crystal  space group  system  theory  theoretical direct band gap [eV]
Ca5As4P4  C2/m  (010) surface, 18.1 Å film  HSE06 hybrid DFT  1.897